DFT results

Task: estimate the HSE06 hybrid DFT result for WRu$_2$Pt (P4/mmm) (remark: doubtful: it includes the strain energy of another functional's geometry).
Answer: E$_f$ -0.24 eV/atom

Task: estimate the SCAN+rVV10 result for MgLi$_2$SiSSe$_3$ (Cm).
Answer: E$_f$ -1.18 eV/atom

Task: estimate the DFT (PBEsol) result for Nb$_3$Co$_2$Al$_3$ (P$\bar{6}$2m).
Answer: E$_f$ -0.28 eV/atom

Q: What does mBEEF give for InAlSb$_2$ (P2/m) (remark: doubtful: it includes the strain energy of another functional's geometry)?
A: The E$_f$ is 0.08 eV/atom.

Q: What does DFT-LDA give for CsAgOsO$_4$ (I$\bar{4}$) (remark: doubtful: it includes the strain energy of another functional's geometry)?
A: The E$_f$ is -1.04 eV/atom.

Task: estimate the WC result for Au$_3$VSe$_4$ (P$\bar{4}$3m).
Answer: E$_f$ -0.21 eV/atom

Q: What does DFT (PBEsol) give for Ge$_3$STe$_2$ (Cm)?
A: The E$_f$ is -0.14 eV/atom.

Task: estimate the DFT (PBEsol) result for Zr$_2$ZnSi$_2$ (C2/c).
Answer: E$_f$ -0.81 eV/atom

Task: estimate the PET-OMat-S+D3(BJ) (machine-learned potential) result for SrGaP (P3m1).
Answer: E$_f$ -0.73 eV/atom

Q: What does r2SCAN meta-GGA give for NaBaCaAgBr$_6$ (R3)?
A: The E$_f$ is -1.97 eV/atom.

Task: estimate the HSE06 hybrid DFT result for Sb$_3$AlN$_3$P (P3m1).
Answer: E$_f$ 0.55 eV/atom

Task: estimate the r2SCAN meta-GGA result for Sc2GaAlN4 (P4mm).
Answer: E$_f$ -1.43 eV/atom

Q: What does DFT (PBEsol) give for ScRhPt2 (P4/mmm)?
A: The E$_f$ is -0.93 eV/atom.

Q: What does MACE-MPA-0 (machine-learned potential) give for SrNiSi$_2$ (R$\bar{3}$m)?
A: The E$_f$ is -0.55 eV/atom.

Task: estimate the MACE-MPA-0 (machine-learned potential) result for MgCdSn2O6 (Pm).
Answer: E$_f$ -1.85 eV/atom

Q: What does HSE06 hybrid DFT give for Ta$_2$TiMo$_9$ (Immm)?
A: The E$_f$ is -0.13 eV/atom.

Task: estimate the SG4 result for MoRu$_3$Ge$_2$ (P4/mmm).
Answer: E$_f$ -0.23 eV/atom

Task: estimate the PET-OMAD-S (machine-learned potential) result for Rh$_3$Al (I4/mmm).
Answer: E$_f$ -0.50 eV/atom

Q: What does HSE06 hybrid DFT give for BaZrAs$_2$ (P6$_3$/mmc)?
A: The E$_f$ is -1.29 eV/atom.

Q: What does SevenNet-l3i5 (machine-learned potential) give for Ta$_2$Nb$_4$Mo$_5$W (Cm)?
A: The E$_f$ is -0.10 eV/atom.

Q: What does PET-OMAD-S (machine-learned potential) give for SrHN (I4mm)?
A: The E$_f$ is -0.76 eV/atom.

Task: estimate the r2SCAN meta-GGA result for KLaTi$_2$O$_6$ (Imm2).
Answer: E$_f$ -3.31 eV/atom

Q: What does MACE-MPA-0 (machine-learned potential) give for MgZn$_4$Te$_5$ (I$\bar{4}$m2)?
A: The E$_f$ is -0.57 eV/atom.

Task: estimate the r2SCAN meta-GGA result for Li2MgGeSe2S2 (C2).
Answer: E$_f$ -1.13 eV/atom

Q: What does rVV10 give for Sn2NbTe6 (C2/m)?
A: The E$_f$ is -0.17 eV/atom.

Q: What does r2SCAN meta-GGA give for ScHfSb (P4/nmm)?
A: The E$_f$ is -0.77 eV/atom.

Q: What does RPA@r²SCAN give for BiSbO$_4$ (Cm)?
A: The E$_f$ is -1.37 eV/atom.

Q: What does DFT-LDA give for BaCaZnTe$_3$ (Cmcm)?
A: The E$_f$ is -1.31 eV/atom.

Q: What does HSE06 hybrid DFT give for HfZrTa$_2$V$_4$Ge$_4$ (I4mm)?
A: The E$_f$ is -0.66 eV/atom.

Task: estimate the r2SCAN meta-GGA result for Zr$_3$Rh$_2$PdAl$_3$ (P$\bar{6}$2m).
Answer: E$_f$ -0.90 eV/atom

Task: estimate the DFT (PBEsol) result for Sr$_3$CaBi$_6$ (C2).
Answer: E$_f$ -0.71 eV/atom

Q: What does DFT-LDA give for Ga3AlAsSb2P (Pm)?
A: The E$_f$ is -0.27 eV/atom.